With r²SCAN+U+rVV10, we obtain for EuNiO₂H₂Cl₂ (#156) a minimum O–H interatomic distance of 0.97 Å, a minimum Ni–O interatomic distance of 2.22 Å, a minimum Eu–O interatomic distance of 2.34 Å, a minimum Ni–Cl interatomic distance of 2.53 Å and a minimum H–Cl interatomic distance of 2.60 Å.
With r²SCAN+rVV10 shifted to the HSE06 gap, we obtain for Ga₂SbOCl₇ (#11) a refractive index n (λ → ∞) of 1.81, an optical permittivity ε_opt of 3.29, a real refractive index (589 nm) of 1.85, a birefringence in the long-wavelength limit of 0.035, a birefringence at 589 nm of 0.040 and an Abbe's number of 28.
Calculations on the 119Sn nuclear gamma resonance (NGR) spectrum of SnAuPd₃ (#15) with DFT-r2SCAN yield an isomer shift at Sn nuclei (CaSnO₃ or SnO₂ standard) of 1.56 mm/s, a quadrupole splitting (QS) at the Sn site of 0.50 mm/s, an EFG V_zz (Sn) of 5.22 ×10²¹ V/m² and an asymmetry parameter of the electric field gradient at Sn of 0.99.
Calculations on potassium lanthanum tetraphosphate (#4) with DFT-r2SCAN yield a minimum P–O interatomic distance of 1.49 Å, a minimum La–O interatomic distance of 2.43 Å and a minimum K–O interatomic distance of 2.81 Å.
With r²SCAN+rVV10, we obtain for CuHoBaTe₃ (#63) (remark: 4f levels left out) a formation energy relative to the convex hull of 0.0 meV per atom, a mass density of 6.78 g cm⁻³ and a formation energy with SOC of -1.459 eV/atom.
Calculations on Hg₄TeSeS₂ (#121) with r²SCAN+rVV10 yield a density of states at the Fermi energy of 0.006 per eV per atom.
With DFT-r2SCAN, we obtain for PdCuTe₄ (#10) a C46 of 15.7 GPa.
Calculations on Nb4GeC3 (P63/mmc) with DFT-r2SCAN yield a mean Nb Bader volume of 12.0 Å³, a mean Ge Bader volume of 20.0 Å³ and a mean C Bader volume of 11.5 Å³.
With DFT-r2SCAN, we obtain for ZnPt₉Nb₂ (#123) a per-atom electron population of the occupied Nb(4d) states of 4.0, a band center ε_4d − E_F of occupied Nb states of -4.33 eV, a per-atom electron population of the occupied Pt(5d) states of 9.0, a band center ε_5d − E_F of occupied Pt states of -4.07 eV, a per-atom electron population of the occupied Zn(3d) states of 10 and a band center ε_3d − E_F of occupied Zn states of -7.56 eV.
Calculations on C₂₂H₂₈Cd₃N₂O₁₄P₂ (#2) with r²SCAN+rVV10 yield a ⟨q_Bader⟩(N) of -1.10 e, a ⟨q_Bader⟩(H) of 0.10 e, a ⟨q_Bader⟩(Cd) of 1.42 e, a ⟨q_Bader⟩(C) of 0.32 e, a ⟨q_Bader⟩(P) of 3.68 e and a ⟨q_Bader⟩(O) of -1.37 e.
With DFT-r2SCAN, we obtain for Ga₂AuY₂ (#12) a per-atom electron population of the occupied Y(4d) states of 2.0, a band center ε_4d − E_F of occupied Y states of -2.15 eV, a per-atom electron population of the occupied Au(5d) states of 9.5, a band center ε_5d − E_F of occupied Au states of -5.20 eV, a per-atom electron population of the occupied Ga(4s) states of 1.2 and a band center ε_4s − E_F of occupied Ga states of -6.48 eV.
Calculations on In₄MnCdSe₈ (#81) with r²SCAN+rVV10 yield a ⟨q_Bader⟩(Cd) of 0.77 e, a ⟨q_Bader⟩(Mn) of 1.12 e, a ⟨q_Bader⟩(In) of 1.12 e and a ⟨q_Bader⟩(Se) of -0.80 e.
With DFT-HSE06, we obtain for UAg₃I₂Br₆ (#12) a size of the largest magnetic moment inside any uranium atomic sphere of 1.20 μB.
Calculations on AuAg₂Pt₃ (#164) with DFT-r2SCAN yield a CIE L* of 82, a CIELAB a* of 1, a b* value of 5 and a C* of 5.
With DFT-r2SCAN, we obtain for RuNb₂B₂ (#128) an interband imaginary permittivity ε″ at 0.5 eV of 82, an interband imaginary permittivity ε″ at 0.75 eV of 55, an interband imaginary permittivity ε″ at 1 eV of 40, an interband imaginary permittivity ε″ at 1.25 eV of 33, an interband imaginary permittivity ε″ at 1.5 eV of 27 and an interband imaginary permittivity ε″ at 2 eV of 22.
Calculations on AgPt₅Pd₂ (#55) with DFT-r2SCAN yield an EFG V_zz (Pd) of 1.77 ×10²¹ V/m², an asymmetry parameter of the electric field gradient at Pd of 0.11, a size of the Pd NMR quadrupolar coupling C_Q of 28.2 MHz, a highest nuclear quadrupole resonance frequency of palladium of 8.44 MHz, an EFG V_zz (Ag) of 0.95 ×10²¹ V/m² and an asymmetry parameter of the electric field gradient at Ag of 0.76.
With DFT-r2SCAN, we obtain for Ca2Ir5Ga4 (Fmmm) a minimum Ir–Ga interatomic distance of 2.43 Å and a minimum Ca–Ga interatomic distance of 3.21 Å.
With r²SCAN+rVV10, we obtain for ReAlCl₈ (#63) a formation energy of -1.23 eV/atom.
With DFT-r2SCAN, we obtain for AlCu₅P (#123) a minimum Cu–P interatomic distance of 2.33 Å, a minimum Cu–Al interatomic distance of 2.57 Å and a minimum Cu–Cu interatomic distance of 2.57 Å.
Calculations on Y₃Ca₃N₅ (#2) with DFT-r2SCAN yield an effective mass of holes in a direction inclined at 14° to [111] of 0.57 m_e, a hole effective mass at 24° from the normal to the bc plane of 3.8 m_e and a hole effective mass along [01−1] of 4.1 m_e.
Calculations on Sr4Pt2Au (R-3m) with DFT-r2SCAN yield a per-atom electron population of the occupied Pt(5d) states of 9.6, a band center ε_5d − E_F of occupied Pt states of -2.77 eV, a per-atom electron population of the occupied Au(5d) states of 9.9 and a band center ε_5d − E_F of occupied Au states of -4.84 eV.
Calculations on Ag₂CaSr₂ (#127) with DFT-r2SCAN yield a compression modulus of 28 GPa.
Calculations on RbAlBP₂O₉H (#14) with DFT-r2SCAN yield a hydrostatic pressure coefficient of the energy gap of 119 meV/GPa, a calculated volumetric deformation potential of the energy gap of -5.54 eV, a calculated direct band gap deformation potential ∂E_g,dir/∂ln V of -5.68 eV and a K of 46.4 GPa.
Calculations on VInTe₂O₈ (#14) with r²SCAN+rVV10 shifted to the HSE06 gap yield a b-axis refractive index at 589 nm of 2.12, a n(589 nm) at 43° from c of 2.15 and a 589 nm refractive index along an indicatrix axis inclined at 21° to a of 2.26.
Calculations on Mg5Zn2In4 (Pbam) with DFT-r2SCAN yield an EFG V_zz (Zn) of -1.95 ×10²¹ V/m², an asymmetry parameter of the electric field gradient at Zn of 0.93, a size of the Zn NMR quadrupolar coupling C_Q of 5.76 MHz and a highest nuclear quadrupole resonance frequency of zinc of 1.54 MHz.
With r²SCAN+rVV10, we obtain for Cs2SmYS4 (P2/m) a m_e* (DOS) of 1.1 m_e, an effective conduction band density of states (300 K) of 2.8e+19 cm⁻³, a ΔE to next CB of 0.01 eV, an effective mass (holes) of 0.99 m_e, a density of states effective mass of holes of 1.9 m_e and an effective density of states at the valence band edge at 300 K of 6.7e+19 cm⁻³.
Calculations on Na₃B₆O₁₀Cl (#19) with DFT-r2SCAN yield a minimum B–O interatomic distance of 1.36 Å, a minimum Na–O interatomic distance of 2.36 Å and a minimum Na–Cl interatomic distance of 2.75 Å.
With DFT-r2SCAN, we obtain for CaMnFeGe2 (I-4m2) a largest magnetic moment from the spin density integrated over an atomic sphere of 3.49 μB.
With DFT-r2SCAN, we obtain for Au₄CaSi₂ (#65) an interband imaginary permittivity ε″ at 3 eV of 11 and an interband imaginary permittivity ε″ at 5 eV of 6.1.
Calculations on AuSbSe (Cm) with r²SCAN+rVV10 yield a CIE L* of 81, a CIELAB a* of -1, a b* value of 2 and a C* of 2.
Calculations on indium arsenate (#62) with DFT-r2SCAN yield a m_e* (DOS) of 0.33 m_e, an effective conduction band density of states (300 K) of 4.8e+18 cm⁻³, a ΔE to next CB of 2.21 eV, an effective mass (holes) of 3.0 m_e, a density of states effective mass of holes of 8.1 m_e and an effective density of states at the valence band edge at 300 K of 5.8e+20 cm⁻³.
Calculations on Zr6ZnIn5 (Cmmm) with DFT-r2SCAN yield an average volume per atom of 21.4 A^3/atom.